Simulation summary

TiB2 (P6/mmm), (10-10) surface, AlB2-type structure, 15.7 Å slab, with a stepped cut in a cell of 3.02 × 6.45 Å, for the outermost Ti atom / DFT-r2SCAN (remark: r2SCAN probably overstates the clean faces' magnetism) / net Bader charge 1.43 e / closest Ti-B contact 2.244 Å